1. PtCoReV in P2/m: DFT-r2SCAN calculated bandgap 0.00 eV
2. Al$_{2}$B$_{4}$SbAs$_{5}$ in Cm: BEEF-vdW calculated bandgap 0.00 eV
3. Rh5Si3 in Pbam, (010) surface, 5.1 Å film: WC calculated bandgap 0.00 eV
4. In$_{2}$BP$_{3}$ in I$\bar{4}$m2: sX-LDA calculated bandgap 0.60 eV